Simulation summary

Ca6Sn2NS in Fm-3m, no. 225 | r²SCAN+rVV10 | electric field gradient V_zz at S 0.00 ×10²¹ V/m²
Cs2AuI4 in P4/mmm, no. 123 | r²SCAN+rVV10 | first-neighbor distance r(Au–I) 2.77 Å | first-neighbor distance r(Cs–I) 3.86 Å
La5AsSe4 in I4/mmm, no. 139 | r²SCAN+rVV10 | ε′(633 nm) 1.2 | ε″(633 nm) 2.9
Sc5TaN6 in C2/m, no. 12 | r²SCAN | D(E_F) 0.19 per eV per atom
Li(N2H4)(BH4) in Cc | r²SCAN+rVV10 shifted to the HSE06 gap | zero-frequency electronic refractive index 1.56 | clamped-ion dielectric permittivity ε(∞) 2.42 | index of refraction at 589 nm 1.57 | static electronic birefringence 0.018 | 589 nm birefringence 0.019 | Abbe's number 57
Ti4Ir5Zn in P4/mmm, no. 123, 193Ir nuclear gamma resonance (NGR) spectrum | r²SCAN | mean IS (vs. metallic Ir) 0.93 mm/s
Sr6Bi3P in P2_1/c, no. 14 | HSE06 | computed E_g^dir 0.85 eV | computed band gap in the presence of spin-orbit coupling 0.55 eV | computed smallest direct gap including spin–orbit coupling (SOC) 0.55 eV
C6H7ClO3 in Pnma, no. 62 | HSE06 | computed E_g^dir 4.03 eV | computed band gap in the presence of spin-orbit coupling 4.03 eV